Computed values

Task: estimate the rev-vdW-DF2 result for the reaction SiH2Cl2* → SiHCl2* + H* on Si-terminated IrSi(011) (axes b < a < c) precovered with 2.5 CH2CHCH2 per nm² (cell cross-section 1.57 nm^2).
Answer: Si–H distance in the transition state, breaking bond 1.69 Å, imaginary frequency of the transition state (magnitude, rigid slab) 197 1/cm, net Bader charge of the adsorbate at the transition state -0.12 e and E_ZPE(TS) − E_ZPE(IS) -0.10 eV

Q: What does rev-vdW-DF2 give for the reaction SiH2I2* → SiHI2* + H* on Si-terminated tetragonal MoSi2(112) precovered with 3.6 (Cp) per nm² (cell cross-section 1.65 nm^2) (remark: the layer rearranges into a higher form than its reference, and a lower one may exist; the search may have missed a lower arrangement of the layer; the barrier may be too low, as DFT didn't follow the whole path)?
A: The Si–H distance in the transition state, breaking bond is 1.88 Å, the imaginary frequency of the transition state (magnitude, rigid slab) is 129 1/cm, the net Bader charge of the adsorbate at the transition state is -0.49 e and the E_ZPE(TS) − E_ZPE(IS) is -0.12 eV.

Task: estimate the rev-vdW-DF2 result for adsorbed SiH4 → adsorbed SiH3 + adsorbed H on Co/Si-terminated CoSi(100) bearing 0.6 iPr-dad ligands per nm² (1.56 nm² cell, iPr-dad: 1,4-diisopropyl-1,4-diazabutadiene) (remark: the saddle has no imaginary mode on a rigid slab; the saddle is mainly another motion than the bond's breaking).
Answer: Si–H distance in the transition state, breaking bond 1.97 Å, net Bader charge of the adsorbate at the transition state -0.12 e and E_ZPE(TS) − E_ZPE(IS) -0.04 eV

Task: estimate the rev-vdW-DF2 result for the elementary step SiH3CH3* → SiH2CH3* + H* on δ-phase Ni2Si(100) in the b < a < c axis setting (Ni termination) with Cl pre-adsorbed at 5.7 per nm² (cell cross-section 1.05 nm^2) (remark: the saddle is mainly another motion than the bond's breaking).
Answer: Si–H distance in the transition state, breaking bond 2.89 Å, imaginary frequency of the transition state (magnitude, rigid slab) 93 1/cm, net Bader charge of the adsorbate at the transition state 0.12 e and E_ZPE(TS) − E_ZPE(IS) -0.07 eV

Task: estimate the rev-vdW-DF2 result for SiH3N(CH3)2* → SiH2N(CH3)2* + H* on the Ni/Si-terminated NiSi(010) surface (lattice parameters b < a < c).
Answer: Si–H distance in the transition state, breaking bond 2.42 Å, imaginary frequency of the transition state (magnitude, rigid slab) 191 1/cm, net Bader charge of the adsorbate at the transition state -0.40 e and E_ZPE(TS) − E_ZPE(IS) -0.04 eV

Q: What does rev-vdW-DF2 give for the reaction SiH3CH3* → SiH2CH3* + H* on Si-terminated MnP-type RhSi(011) (axes b < a < c) precovered with 4.4 CH2CHCH2 per nm² (cell cross-section 1.58 nm^2) (remark: the barrier may be too high, as the path starts above the reactants' lowest state; the saddle is mainly another motion than the bond's breaking)?
A: The Si–H distance in the transition state, breaking bond is 1.59 Å, the imaginary frequency of the transition state (magnitude, rigid slab) is 59 1/cm, the net Bader charge of the adsorbate at the transition state is 0.03 e and the E_ZPE(TS) − E_ZPE(IS) is 0.00 eV.

Q: What does rev-vdW-DF2 give for SiH2I2(ads) → SiHI2(ads) + H(ads) on Si-terminated tetragonal WSi2(112), CH-precovered at 6.4 nm⁻² (cell cross-section 1.24 nm^2) (remark: the surface itself rearranges; the layer rearranges into a higher form than its reference, and a lower one may exist; the saddle is mainly another motion than the bond's breaking)?
A: The Si–H distance in the transition state, breaking bond is 1.53 Å, the imaginary frequency of the transition state (magnitude, rigid slab) is 73 1/cm, the net Bader charge of the adsorbate at the transition state is -0.29 e and the E_ZPE(TS) − E_ZPE(IS) is -0.09 eV.

Q: What does rev-vdW-DF2 give for the reaction Si2H6* → SiH3SiH2* + H* on Ir(211) precovered with 1.6 hfac per nm² (1.82 nm² cell, hfac: hexafluoroacetylacetonate)?
A: The Si–H distance in the transition state, breaking bond is 1.71 Å, the imaginary frequency of the transition state (magnitude, rigid slab) is 59 1/cm, the net Bader charge of the adsorbate at the transition state is 0.36 e and the E_ZPE(TS) − E_ZPE(IS) is 0.00 eV.

Q: What does rev-vdW-DF2 give for the surface reaction Si2H6* + I* ⟶ SiH3SiH2* + HI* over Si-terminated NbSi2(10-12) with 5.2 nm⁻² of preadsorbed I (cell cross-section 1.53 nm^2) (remark: the barrier may be too high, as the path starts above the reactants' lowest state; the layer rearranges into a higher form than its reference, and a lower one may exist)?
A: The Si–H distance in the transition state, breaking bond is 1.90 Å, the H···I distance in the TS geometry (bond making) is 1.90 Å, the imaginary frequency of the transition state (magnitude, rigid slab) is 428 1/cm, the net Bader charge of the adsorbate at the transition state is -0.21 e and the E_ZPE(TS) − E_ZPE(IS) is -0.11 eV.

Q: What does rev-vdW-DF2 give for the reaction SiH3CH3* → SiH2CH3* + H* on Si-terminated NiSi2(111) precovered with 5.2 CH2CHCH2 per nm² (1.15 nm² cell) (remark: the layer has a lower arrangement that the search missed; the surface itself rearranges; the search may have missed a lower arrangement of the layer)?
A: The Si–H distance in the transition state, breaking bond is 1.84 Å, the imaginary frequency of the transition state (magnitude, rigid slab) is 887 1/cm, the net Bader charge of the adsorbate at the transition state is -0.22 e and the E_ZPE(TS) − E_ZPE(IS) is -0.06 eV.